Calculated properties

r²SCAN+rVV10 run on RuCp2 adsorbed on amorphous SiO2 with 4.1 OH per nm², coverage 0.69 per nm², intact (remark: one small patch, and a learned potential made the glass; the surface is metastable, as it has a lower form) finished: energy cost of deforming the surface to its adsorbed geometry = 0.14 eV, adsorbate contribution to the deformation energy = 0.04 eV, interaction energy between the deformed adsorbate and the deformed surface = -1.19 eV, nonlocal dispersion contribution to the adsorption energy = -0.47 eV
r²SCAN+rVV10 run on adsorbed MoCl₅ on Si(111):H with every surface Si site bearing one H, coverage 0.87 per nm², intact (remark: the gap nearly closes, so it's sensitive to the cell and method) finished: energy cost of deforming the surface to its adsorbed geometry = 0.01 eV, adsorbate contribution to the deformation energy = 0.02 eV, interaction energy between the deformed adsorbate and the deformed surface = -0.53 eV, nonlocal dispersion contribution to the adsorption energy = -0.29 eV, adsorption-induced change in zero-point energy = 0.01 eV, highest harmonic wavenumber of the adsorbate = 443 cm^-1
r²SCAN+rVV10 run on Hf(NMe2)4 adsorbed on hydroxylated anatase TiO2(001), with 4.7 terminal OH per nm², coverage 0.78 per nm², intact (remark: the real surface's reconstruction is left out; at best metastable, as a reacted form is lower in r2SCAN+rVV10) finished: energy cost of deforming the surface to its adsorbed geometry = 3.04 eV, adsorbate contribution to the deformation energy = 3.17 eV, interaction energy between the deformed adsorbate and the deformed surface = -8.31 eV, nonlocal dispersion contribution to the adsorption energy = -1.26 eV
r²SCAN+rVV10 run on ZrCp(NMe2)3 adsorbed on TiN(111), with a full layer of O in the places of the next N, and H on one O in three, coverage 0.62 per nm², intact (remark: an idealized termination; at best metastable, as a reacted form is lower in r2SCAN+rVV10) finished: energy cost of deforming the surface to its adsorbed geometry = 0.01 eV, adsorbate contribution to the deformation energy = 0.06 eV, interaction energy between the deformed adsorbate and the deformed surface = -1.06 eV, nonlocal dispersion contribution to the adsorption energy = -0.65 eV
r²SCAN+rVV10 run on HfCl₄ adsorption complex on clean Au(111), coverage 0.86 per nm², intact (remark: the real surface's reconstruction is left out) finished: energy cost of deforming the surface to its adsorbed geometry = 0.04 eV, adsorbate contribution to the deformation energy = 1.79 eV, interaction energy between the deformed adsorbate and the deformed surface = -2.56 eV, nonlocal dispersion contribution to the adsorption energy = -0.67 eV, adsorption-induced change in zero-point energy = 0.00 eV, highest harmonic wavenumber of the adsorbate = 373 cm^-1
r²SCAN+rVV10 run on ZrCp2Cl2 adsorbed on bare Cu(111), coverage 1.14 per nm², intact finished: energy cost of deforming the surface to its adsorbed geometry = 0.08 eV, adsorbate contribution to the deformation energy = 0.95 eV, interaction energy between the deformed adsorbate and the deformed surface = -2.17 eV, nonlocal dispersion contribution to the adsorption energy = -0.96 eV
r²SCAN+rVV10 run on nitrogen atom adsorbed on an amorphous HfO₂ film surface with 6.7 × 10¹⁴ OH/cm², coverage 0.84 per nm² (remark: one small patch, and a learned potential made the glass; a bond of the surface opens) finished: energy cost of deforming the surface to its adsorbed geometry = 1.85 eV, interaction energy between the deformed adsorbate and the deformed surface = -3.52 eV, nonlocal dispersion contribution to the adsorption energy = -0.11 eV, adsorption-induced change in zero-point energy = 0.10 eV, highest harmonic wavenumber of the adsorbate = 1130 cm^-1
r²SCAN+rVV10 run on BCl₃/fluorinated α-Al₂O₃(0001) (15.3 bridging F nm⁻²), coverage 0.73 per nm², intact finished: energy cost of deforming the surface to its adsorbed geometry = 0.00 eV, adsorbate contribution to the deformation energy = 0.00 eV, interaction energy between the deformed adsorbate and the deformed surface = -0.31 eV, nonlocal dispersion contribution to the adsorption energy = -0.23 eV, adsorption-induced change in zero-point energy = 0.01 eV, highest harmonic wavenumber of the adsorbate = 949 cm^-1
r²SCAN+rVV10 run on EtSH adsorbed on hydroxylated monoclinic ZrO2(-111), with 4.5 bridging OH per nm², coverage 0.75 per nm², intact (remark: at best metastable, as a reacted form is lower in r2SCAN+rVV10) finished: energy cost of deforming the surface to its adsorbed geometry = 0.10 eV, adsorbate contribution to the deformation energy = 0.04 eV, interaction energy between the deformed adsorbate and the deformed surface = -1.06 eV, nonlocal dispersion contribution to the adsorption energy = -0.32 eV
r²SCAN+rVV10 run on TiCl₄ adsorbed on GaN(0001), Cl-terminated at θ = 3/4 with respect to top Ga, coverage 0.95 per nm², intact (remark: the slab has an unscreened polarization field) finished: energy cost of deforming the surface to its adsorbed geometry = 0.00 eV, adsorbate contribution to the deformation energy = 0.00 eV, interaction energy between the deformed adsorbate and the deformed surface = -0.37 eV, nonlocal dispersion contribution to the adsorption energy = -0.29 eV, adsorption-induced change in zero-point energy = 0.01 eV, highest harmonic wavenumber of the adsorbate = 506 cm^-1
r²SCAN+rVV10 run on Zr(NEtMe)4 adsorbed on Ru(0001), with a quarter layer of O in hcp hollows (2×2), coverage 0.57 per nm², intact finished: energy cost of deforming the surface to its adsorbed geometry = 0.79 eV, adsorbate contribution to the deformation energy = 1.91 eV, interaction energy between the deformed adsorbate and the deformed surface = -5.70 eV, nonlocal dispersion contribution to the adsorption energy = -1.62 eV
r²SCAN+rVV10 run on SiH₂I₂ at the β-Si₃N₄(0001) surface with F and NH densities of 6.0 and 6.0 per nm², coverage 0.67 per nm², intact finished: energy cost of deforming the surface to its adsorbed geometry = 0.01 eV, adsorbate contribution to the deformation energy = 0.00 eV, interaction energy between the deformed adsorbate and the deformed surface = -0.49 eV, nonlocal dispersion contribution to the adsorption energy = -0.33 eV, adsorption-induced change in zero-point energy = 0.02 eV, highest harmonic wavenumber of the adsorbate = 2315 cm^-1
r²SCAN+rVV10 run on ZnEt2 adsorbed on bare GaAs(110), coverage 0.74 per nm², intact (remark: at best metastable, as a reacted form is lower in r2SCAN+rVV10) finished: energy cost of deforming the surface to its adsorbed geometry = 0.13 eV, adsorbate contribution to the deformation energy = 0.23 eV, interaction energy between the deformed adsorbate and the deformed surface = -1.36 eV, nonlocal dispersion contribution to the adsorption energy = -0.41 eV
r²SCAN+rVV10 run on HNMe2 adsorbed on fluorinated bixbyite In2O3(111), with 3.4 bridging F per nm², coverage 0.56 per nm², intact finished: energy cost of deforming the surface to its adsorbed geometry = 0.21 eV, adsorbate contribution to the deformation energy = 0.03 eV, interaction energy between the deformed adsorbate and the deformed surface = -1.84 eV, nonlocal dispersion contribution to the adsorption energy = -0.32 eV
r²SCAN+rVV10 run on SiH₂Cl₂ adsorbate on a bare hexagonal La₂O₃(0001) slab, coverage 0.83 per nm², intact (remark: at best metastable, as a reacted form is lower in r2SCAN+rVV10) finished: energy cost of deforming the surface to its adsorbed geometry = 0.42 eV, adsorbate contribution to the deformation energy = 1.39 eV, interaction energy between the deformed adsorbate and the deformed surface = -3.15 eV, nonlocal dispersion contribution to the adsorption energy = -0.30 eV, adsorption-induced change in zero-point energy = 0.03 eV, highest harmonic wavenumber of the adsorbate = 2007 cm^-1
r²SCAN+rVV10 run on SiHMe3 adsorbed on bare β-Ga2O3(010), coverage 0.73 per nm², intact (remark: the surface is metastable, as it has a lower form; at best metastable, as a reacted form is lower in r2SCAN+rVV10) finished: energy cost of deforming the surface to its adsorbed geometry = 0.18 eV, adsorbate contribution to the deformation energy = 0.16 eV, interaction energy between the deformed adsorbate and the deformed surface = -1.51 eV, nonlocal dispersion contribution to the adsorption energy = -0.34 eV
r²SCAN+rVV10 run on HfI₄ on an unpassivated Ge(100) wafer surface, p(2×2) with buckled dimers, coverage 0.78 per nm², intact finished: energy cost of deforming the surface to its adsorbed geometry = 0.63 eV, adsorbate contribution to the deformation energy = 1.32 eV, interaction energy between the deformed adsorbate and the deformed surface = -3.92 eV, nonlocal dispersion contribution to the adsorption energy = -0.61 eV, adsorption-induced change in zero-point energy = 0.01 eV, highest harmonic wavenumber of the adsorbate = 247 cm^-1
r²SCAN+rVV10 run on 2,2,6,6-tetramethyl-3,5-heptanedione (enol) adsorbed on W(110), with half a layer of O in threefold hollows (2×1), coverage 0.59 per nm², intact finished: energy cost of deforming the surface to its adsorbed geometry = 0.29 eV, adsorbate contribution to the deformation energy = 0.43 eV, interaction energy between the deformed adsorbate and the deformed surface = -1.94 eV, nonlocal dispersion contribution to the adsorption energy = -0.92 eV
r²SCAN+rVV10 run on CO on 4H-SiC(0001) terminated by one H atom per surface Si atom, coverage 1.02 per nm², intact finished: energy cost of deforming the surface to its adsorbed geometry = 0.00 eV, adsorbate contribution to the deformation energy = 0.00 eV, interaction energy between the deformed adsorbate and the deformed surface = -0.07 eV, nonlocal dispersion contribution to the adsorption energy = -0.06 eV, adsorption-induced change in zero-point energy = 0.01 eV, highest harmonic wavenumber of the adsorbate = 2189 cm^-1